First-principles data

| crystal | space group | case | theory | result |
|---|---|---|---|---|
| tetragonal Na2FeAlO4 | I-4, No. 82 | neutral O-site vacancy, oxygen-rich environment | r2SCAN+U | E_form 5.95 eV |
| MnP-type FeP | - | - | HSE | computed bandgap 0.00 eV |